Simulation summary

* SnSi2O6 (C2): PBE (remark: doubtful: it includes the strain energy of another functional's geometry) formation energy -2.25 eV per atom
* boron nitride (P-6m2), 2D form, 4 layers: non-SCC DFTB+LJ (tight binding) mean electron effective mass 0.54 electron masses
* Si2GeO6 (C2): PW91 calculated band gap 4.55 eV
* SbAs4 (C2/m), Bi_Sb defect, 1 in 6: PBE lattice constant a 7.693 Å, lattice constant b 3.939 Å, lattice constant c 16.25 Å, mean distance from the doped site to its 6 nearest neighbours 3.107 Å, change in volume per atom 0.936 %
* lithium nitride hydride (001) surface (I4_1/a), 4.9 Å film: PBE0@PBE ionization potential 3.68 eV
* ordered In0.5Al0.25Ga0.25N (Pm), In_Ga⁰ defect, 32-atom cell, from the pure elements: PBE (remark: doubtful: it includes the strain energy of another functional's geometry) formation energy 1.97 eV
* ordered InP0.5As0.5 (11-20) surface (R3m), 8.6 Å film: PW91 electron affinity 4.14 eV
* NbSiC2 (P6_3mc), Ga_Nb defect, 1 in 8: LDA lattice constant a 3.164 Å, lattice constant c 10.95 Å, mean distance from the doped site to its 4 nearest neighbours 2.020 Å, change in volume per atom -0.826 %
* Hf2CO (R-3m): LDA density of states within about 0.4 eV of the Fermi level 0.278 states/eV per atom
* ZnPbS2 (P6_3mc): PBEsol0 calculated widest gap near the Fermi level 2.075 eV, calculated gap between filled and empty levels 2.075 eV
* CdSrAs2O7 (P-1): MACE-MPA-0 (machine-learned potential) volume 14.5 Å³ per atom
* W3Mn3C (Fd-3m), neutral Mn vacancy (12-fold site), 28-atom cell, from the pure elements: PBEsol formation energy 2.53 eV